compound  symmetry  theory  result
Ti-Cr-Mo-Ni compound Ti4CrMoNi2  #123  HSE06  average DOS within approximately ±0.2 eV of the Fermi level 0.583 states/eV per atom; elastic constant C11 221.1 GPa; elastic constant C12 199.1 GPa; elastic constant C13 104.4 GPa; elastic constant C33 296.9 GPa; elastic constant C44 -89.67 GPa
Ti4IrAl5  P4/mmm  sX-LDA  average DOS within approximately ±0.2 eV of the Fermi level 0.525 states/eV per atom